Calculated properties

* Al4 Cu1 Pd1 Sc2 (space group Amm2, #38), zirconium substituting for scandium (next to 10 Al and 3 Cu), 1 in every 8 substituted: hybrid DFT (HSE06) ΔE_sub 0.1 eV
* Nb3 Se5 (space group P1, #1), sulfur substituting for selenium (site 4 of 10), 1 in every 30 substituted: PET-MAD-S 1.6 (machine-learned potential) ΔE_sub -0.4 eV
* Ca2 Li4 Mg1 N6 Si2 (space group C2/m, #12), bismuth substituting for silicon, 1 in every 4 substituted: rMS-RPBEl (remark: doubtful: it includes the strain energy of another functional's geometry) ΔE_sub 7.3 eV
* N1 Ti6 (space group P3̄1m, #162), oxygen substituting for nitrogen, 1 in every 4 substituted: MACE-MPA-0 (machine-learned potential) ΔE_sub -1.8 eV
* As3 Ga6 N1 P2 (space group Pm, #6), indium substituting for gallium (site 6 of 6), 1 in every 12 substituted: r2SCAN+rVV10+SOC ΔE_sub 0.7 eV
* Sr3Cu4As4 (space group P-3m1), La substituting for Sr (site 2 of 2), 1 in 9: hybrid DFT (HSE06) ΔE_sub -1.2 eV
* Co1 Ge4 La2 Pd3 (space group P4mm, #99), yttrium substituting for lanthanum (18-fold site), 1 in every 8 substituted: DFT-PBEsol ΔE_sub 0.1 eV
* Bi2 Mn1 S4 (space group P1̄, #2), antimony substituting for manganese (site 2 of 2), 1 in every 4 substituted: DFT-PBEsol (remark: not the ground state; doubtful: it relaxed to a cell whose proportions differ from the given one's by over 8%) ΔE_sub 1.1 eV
* K1 La1 O2 (space group P6₃/mmc, #194), calcium substituting for potassium, 1 in every 8 substituted: MACE-MPA-0+D3(BJ) (machine-learned potential) ΔE_sub -1.1 eV
* Ga6AlAs7 (space group I-4m2), S substituting for As (site 4 of 4), 1 in 14: PBEsol+D3(BJ) (remark: doubtful: it includes the strain energy of another functional's geometry) ΔE_sub -0.1 eV
* TiMoC (space group R3m), Cr substituting for Mo (site 2 of 2), 1 in 8: DFT-PBEsol ΔE_sub 0.4 eV
* SrRu2GeP (space group I4mm), Co substituting for Ru, 1 in 10: DFT-PBEsol ΔE_sub 0.1 eV
* Cr3 Ni1 (space group Pm3̄n, #223), platinum substituting for nickel, 1 in every 8 substituted: hybrid DFT (HSE06) (remark: doubtful: the cells may differ in a second way, such as a distortion that only some of them made, so their differences needn't come from the stated change) ΔE_sub -1.0 eV
* Pd2Ge (space group P31m), Ti substituting for Pd (11-fold site), 1 in 18: DFT-PBEsol ΔE_sub 0.1 eV
* Ti3Ta2NbRu6 (space group P4mm), Zr substituting for Ta (site 2 of 2), 1 in 4: DFT (r2SCAN) ΔE_sub -0.6 eV
* Ag1 Au4 Ba2 Si3 (space group C222, #21), germanium substituting for silicon (5-fold site), 1 in every 9 substituted: DFT (r2SCAN) ΔE_sub -0.2 eV